Crystal  System  Theory  Height of As above the clean surface's top atoms [Å]  Displacement of As from the lattice site [Å]  Distance from As to the nearest Al [Å]  Bader charge of As [e]  Largest displacement of a host atom [Å]
single As-for-Ta substitution 1.3 Å under the terminating Al plane of Al3Ta(110)  As relaxes off the site  rev-vdW-DF2  0.33  1.64  2.59  -1.31  0.31